DFT results

According to r2SCAN, an O atom (bonded to 2 In and 1 Ga at 1.92 to 2.12 Å) in a-InGaZnO4 (cooling rate 270 K/ps) (quenched, defect-free, sample ID 8) (remark: such values missed their lab check; a learned potential made the glass) has a ¹⁷O quadrupolar coupling constant C_Q of 5.46 MHz and an asymmetry parameter of the nuclear quadrupole interaction of 0.33.

At the PBEsol ΔSCF on r2SCAN+rVV10 geometries level, a surface O atom (bonded to Si, and to Ga of the adsorbate; 0.3 Å below the adsorbate-free surface's top heavy atom) beside the adsorbed product of the step O-H* + GaMe3 → O-GaMe2* + CH4 on hydroxylated α-cristobalite SiO2(101) (single silanols, 4.9 OH/nm²) (coverage 0.61 × 10¹⁴ cm⁻²) (remark: its lab check passed, but had no case like this; the product may have lower forms) shows a binding energy E_b of the oxygen 1s level with respect to the vacuum level of the surface without adsorbates (calibrated to one measured line) of 536.45 eV and an E_B(O 1s) − E_B(substrate O 1s) of -1.49 eV.